DFT results

bilayer with MoSeS on top of WTe2 by r2SCAN+rVV10 with HSE06 band edges → CBM of the top layer relative to the bottom layer -0.698 eV
bilayer with WTeS on top of Mo0.5W0.5Se2 by r2SCAN+rVV10 with HSE06 band edges → CBM of the top layer relative to the bottom layer -0.688 eV